cubic Al18Ti2Mg3 (space group Fd-3m)
functional: r²SCAN
dNN(Ti–Al): 2.60 Å
distance between nearest aluminum atoms: 2.73 Å
dNN(Mg–Al): 3.13 Å
distance between nearest magnesium atoms: 3.17 Å

NiZnGe (space group P4/nmm)
functional: r²SCAN
R(450 nm): 43 %
R(550 nm): 49 %
R(633 nm): 46 %
R(650 nm): 47 %

rhombohedral NpY3Na3S8 (space group R-3m)
functional: r²SCAN
yttrium 4d occupation number per atom: 1.7
neptunium 6d occupation number per atom: 2.3
neptunium 5f occupation number per atom: 3.9
barycentre of the filled part of the Np 5f band referenced to the valence band edge Ev: -0.48 eV
sulfur 3p occupation number per atom: 4.8
barycentre of the filled part of the S 3p band referenced to the valence band edge Ev: -1.93 eV

wolframite-type MgMoO4 (space group P2/c)
functional: r²SCAN
energy above the convex hull: 6 meV/atom
cohesion energy: 5.60 eV atom⁻¹
D_calc: 4.69 g/cm3

triclinic In2HgTe3Se (space group P1)
functional: r2SCAN+rVV10
E_form: -0.42 eV atom⁻¹

monoclinic MnBaCl5 (space group Cc)
functional: r2SCAN+U+rVV10
barium 5p occupation number per atom: 6.0
barycentre of the filled part of the Ba 5p band referenced to the valence band edge Ev: -11.24 eV
manganese 3d occupation number per atom: 5.1
barycentre of the filled part of the Mn 3d band referenced to the valence band edge Ev: -3.45 eV
chlorine 3p occupation number per atom: 5.6
barycentre of the filled part of the Cl 3p band referenced to the valence band edge Ev: -1.79 eV

ZrCuAs2 (space group P4/nmm)
functional: r²SCAN
arsenic 4p occupation number per atom: 3.7
occupied As 4p band centre relative to EF: -4.50 eV

trigonal La2H2TeSe (space group P-3m1)
functional: HSE
computed bandgap: 2.64 eV

tetragonal AuPdY (space group I4mm)
functional: r²SCAN
computed bandgap: 0.00 eV

orthorhombic Ba6SbS4 (space group Cmcm)
functional: r2SCAN+rVV10
magnetic moment: 0.09 μ_B/atom

monoclinic BaNaB5O9 (space group P21/c)
functional: r²SCAN
stiffness matrix element C11: 177 GPa
stiffness matrix element C12: 22.9 GPa
stiffness matrix element C13: 13.5 GPa
stiffness matrix element C22: 46.4 GPa
stiffness matrix element C23: 17.9 GPa
stiffness matrix element C33: 45.3 GPa

rhombohedral CuAg2BrCl3 (space group R-3m)
functional: r2SCAN+U
ρλ along the worst axis: 52.2 ×10⁻¹⁶ Ω m²
transport spin polarization: -97 %